Computed values

We ran DFT-r2SCAN on Ba₂Pd₆SiSb (space group R3̄m) and found that its density of states at the Fermi level is 0.42 per eV per atom.

We ran DFT-r2SCAN on Pd₅Pt₂Au (space group C2/m) and found that its density of states at the Fermi level is 1.42 per eV per atom.

When Ni₆IrCu₂ (space group C2/m) is calculated with DFT-r2SCAN, the density of states at the Fermi level is 1.09 per eV per atom.

We ran DFT-r2SCAN on SrIr2Zn5 (space group Immm) and found that its density of states at the Fermi level is 0.35 per eV per atom.

We ran DFT-r2SCAN on LaFe6Sn6 (space group P6/mmm) and found that its density of states at the Fermi level is 0.51 per eV per atom.

We ran DFT-r2SCAN on MgV₂Pt₉ (space group P4/mmm) and found that its density of states at the Fermi level is 0.71 per eV per atom.

When Mn₃CrS₈ (space group R3̄m) is calculated with r2SCAN+rVV10, the density of states at the Fermi level is 0.24 per eV per atom.

When Cr₂Rh₆Pt (space group C2/m) is calculated with DFT-r2SCAN, the density of states at the Fermi level is 1.05 per eV per atom.

We ran DFT-r2SCAN on MgPdIn (space group Pnma) and found that its density of states at the Fermi level is 0.33 per eV per atom.

When Sr3Zn3In2 (space group Cmcm) is calculated with DFT-r2SCAN, the density of states at the Fermi level is 0.55 per eV per atom.

When ScCoIr₂B₂ (space group Cmmm) is calculated with DFT-r2SCAN, the density of states at the Fermi level is 0.24 per eV per atom.

When Ni₂Fe₃Ti(PO₄)₆ (space group R3) is calculated with r2SCAN+U, the density of states at the Fermi level is 0.26 per eV per atom.

We ran DFT-r2SCAN on La7Ir5 (space group C2/m) and found that its density of states at the Fermi level is 0.60 per eV per atom.

When ScNiRhCu (space group Pmmm) is calculated with DFT-r2SCAN, the density of states at the Fermi level is 0.58 per eV per atom.

We ran DFT-r2SCAN on Mn₂Pd₉In (space group P4/mmm) and found that its density of states at the Fermi level is 0.73 per eV per atom.

When NaEuO₂ (space group C2/c) is calculated with DFT-r2SCAN, the density of states at the Fermi level is 0.057 per eV per atom.